Computed values

orthorhombic LuHfTaN4 [Cmc21, no. 36] by DFT-r2SCAN => atomic volume 12 A^3/atom
trigonal ZnRe2O8 [P-3m1, no. 164] by DFT-r2SCAN => density 5.24 g/cm^3, formation energy ΔEcp relative to the most competing phases -107 meV/atom, E_coh 5.32 eV atom⁻¹; vs lab value: ZnRe2O8 (phase not stated): density 5.46 g/cm³
rhombohedral SiP [R3m, no. 160] by DFT-r2SCAN => ΔEf -0.2 eV atom⁻¹; vs lab value: SiP (Cmc21): formation enthalpy -62 kJ/mol (298 K, relative to white phosphorus)
alpha-Bi2Sn2O7 [Cc, no. 9] by DFT-r2SCAN => ΔEf -1.6 eV atom⁻¹
CoAl3 [Pnma], (111) surface, no spin by DFT-r2SCAN => electron work function 4.0 eV
tetragonal Sr3Ge2O7(001) slab [I4/mmm, no. 139] by DFT-r2SCAN => specific surface energy 0.7 J m⁻²
rhombohedral In2SbSe2(0001) slab [R-3m, no. 166] by r2SCAN+rVV10 => VBM depth below vacuum 5.1 eV
Ra2LaSbO6 [Fm-3m] by DFT-r2SCAN => density 8.05 g/cm^3, formation energy ΔEcp relative to the most competing phases -99 meV/atom, E_coh 5.46 eV atom⁻¹
orthorhombic Ni3Hg2Sn [Fmm2, no. 42] by DFT-r2SCAN => theoretical VBM–CBM gap 0.0 eV
monoclinic RhPt5Ge2(110) slab [P21/m, no. 11] by DFT-r2SCAN => energy of adsorption of H2O (r²SCAN meta-GGA) -0.56 eV, energy of adsorption of NH3 (r²SCAN meta-GGA) -1.10 eV, r2SCAN adsorption energy difference (H2O minus NH3) 0.53 eV
monoclinic V3Ni9Cu3Ga [P21/m, no. 11] by DFT-r2SCAN => density 8.76 g/cm^3, formation energy ΔEcp relative to the most competing phases 30 meV/atom, E_coh 4.58 eV atom⁻¹, total density of states (TDOS) at EF 0.52 per eV per atom
orthorhombic ZnBeS2 [Pca21, no. 29] by DFT-HSE06 => ΔEf -1.1 eV atom⁻¹
hexagonal DyRhIn [P-62m, no. 189] by DFT-r2SCAN => ΔEf -0.9 eV atom⁻¹
BaLa2O4 [Cmcm], (130) surface by DFT-r2SCAN => r2SCAN molecular adsorption energy of CH4 -0.14 eV
La3Ni4Br [R-3m] by DFT-r2SCAN => Wulff-shape surface energy Σγ_hkl A_hkl/ΣA_hkl 0.67 J m⁻², percentage of total facet area from the dominant form in the equilibrium morphology 46 %, flatness of the minimum-surface-energy crystal shape 2.24, equilibrium crystal shape (ECS) elongation 1, ECS sphericity 0.83, formation energy ΔEf for a 5 nm crystallite -0.520 eV atom⁻¹
orthorhombic Re2O7 [P212121, no. 19] by DFT-r2SCAN => density 6.08 g/cm^3, formation energy ΔEcp relative to the most competing phases -68 meV/atom, E_coh 5.53 eV atom⁻¹; vs lab value: density 6.103 g/cm³ (298 K), cohesive energy 5.2299 eV per atom (rhombic, 0 K)
hexagonal ordered In0.5Ga0.5Te(11-20) slab [P63mc, no. 186] by DFT-r2SCAN => specific surface energy 0.5 J m⁻²
Al4Sb3As [P-43m] by DFT-HSE06 => theoretical VBM–CBM gap 1.4 eV
rhombohedral Y4BiSb3 [R-3m, no. 166] by DFT-r2SCAN => atomic volume 30 A^3/atom
tetragonal CsNbTeO6(210) slab [P4122, no. 91] by DFT-r2SCAN => VBM depth below vacuum 5.8 eV
Mn(AsF6)2 [P21] by r2SCAN+U+rVV10 => bulk modulus K 21 GPa
tetragonal KLiTh2O5(001) slab [I4/mcm, no. 140], alternate slab termination by DFT-r2SCAN (remark: may be polar) => specific surface energy 1.8 J m⁻²
BiCdO2Br [P4mm], (001) surface by r2SCAN+rVV10 (remark: may be polar) => specific surface energy 1.1 J m⁻²
Ni2SiP [Pbca] by DFT-r2SCAN => density 5.96 g/cm^3, formation energy ΔEcp relative to the most competing phases 23 meV/atom, E_coh 4.80 eV atom⁻¹, total density of states (TDOS) at EF 0.35 per eV per atom
monoclinic Cd31CmPTe23S8 [Cm, no. 8] by r2SCAN+rVV10 (remark: the magnetic order is undecided) => maximum local magnetic moment 6.67 μ_B, magnetisation μ0M 0.04 T, E(lowest non-FM order) − E(FM) 0.0 meV per magnetic atom
monoclinic KIrTe3 [P21/m, no. 11] by r2SCAN+rVV10 => rigidity modulus 16 GPa, elastic modulus (E) 42 GPa
tetragonal SrRu2Sb2 [I4/mmm, no. 139] by DFT-r2SCAN => density 7.81 g/cm^3, E_coh 4.40 eV atom⁻¹, total density of states (TDOS) at EF 0.307 per eV per atom
trigonal Ca7Cd4Sb4Te5(10-18) slab [P-3m1, no. 164] by r2SCAN+rVV10 => specific surface energy 0.7 J m⁻²
tetragonal CrFe2Co4Pt9 [P4/mmm, no. 123] by DFT-r2SCAN => bulk modulus K 226 GPa
tetragonal LiHfPd [P4/nmm, no. 129] by DFT-r2SCAN => ΔEf -0.4 eV atom⁻¹
MgAs2O5 [P21/c] by DFT-r2SCAN => bulk modulus K 33 GPa
rhombohedral Y3AmGe3 [R3c, no. 161] by DFT-r2SCAN (remark: the magnetic order is undecided) => magnetic moment 0.0 μB per atom